Simulation summary

When Ag replacing Ge (Ag_{Ge}) in orthorhombic CuGeO₃ (#51) (1-in-8 replacement) is calculated with r²SCAN+rVV10 (remark: not the ground state), the substitution energy is 6.65 eV.
When the orthorhombic VK₂Cl₃F(010) surface (#71) (7.3 Å thick film) is calculated with DFT-PBEsol (remark: not the ground state), the calculated band gap is 0.00 eV.